| Compound | Space group | Case | Method | Remark | Nearest-neighbour Ce–O distance, charge state -1 [Å] | Ce off-site displacement, q = -1 [Å] | Nearest-neighbour Ce–O distance, charge state -2 [Å] | Ce off-site displacement, q = -2 [Å] |
|---|---|---|---|---|---|---|---|---|
| HfSiO4 | I41/amd | Ce on Hf's site | DD-RSH-CAM | this charge state isn't settled | 2.28 | 0.01 | 2.29 | 0.00 |